Simulation summary

Compound	Space group	System	Method	Result
BaMnS2O8	R-3	Mn_S⁰, 36 atoms per supercell	HSE06	computed largest Eg near the Fermi energy 2.215 eV; computed energy of the lowest unoccupied state relative to the highest occupied state 0.692 eV; total magnetic moment per cell 16 Bohr magnetons; maximum local spin moment 4.333 Bohr magnetons
GaAl3As3Sb	Amm2	-	DD-RSH-CAM	computed largest Eg near the Fermi energy 0.974 eV; computed energy of the lowest unoccupied state relative to the highest occupied state 0.974 eV